Computed values

crystal, space group, method, result, experiment
GeMnO6Ti2, P-31m, r2SCAN+U, magnetic moment 0.50 μB per atom, -
AuF12Na4Ni3, P2_1/c, HSE06, calculated band gap 2.24 eV, -
CoFMn8Ni6O23, P1, HSE06, calculated least direct gap 2.29 eV; density 5.68 g/cm³; energy above competing phases 41 meV/atom, -
Ge2In, C2/m, r²SCAN, formation energy 0.02 eV per atom, -
Ag2S4SiZn, I-4, HSE06 with spin-orbit coupling, calculated band gap 2.82 eV, "Ag2S4SiZn (monoclinic, Pc): band gap = 3.28 eV (direct)"
BiLaS5Sn, I4/mmm, r2SCAN+rVV10, calculated least direct gap 0.10 eV, -
Al2CO5, Pca2_1, HSE06+D3, magnetic moment 0.00 μB per atom, -
Ga2GeNi3, C2/m, r²SCAN, formation energy -0.31 eV per atom, -
CrGa2ScSe6, Pmn2_1, r2SCAN+rVV10, density 4.81 g/cm³; energy above competing phases 5 meV/atom; cohesive energy 4.08 eV/atom, -
Ag2P2Th, P-3m1, r²SCAN, volume 21.1 Å³ per atom, -
BiGaSeZn, P3m1, r2SCAN+D4, formation energy -0.32 eV per atom, -
Cu3GdO3, P222_1, r²SCAN, volume 13.9 Å³ per atom, -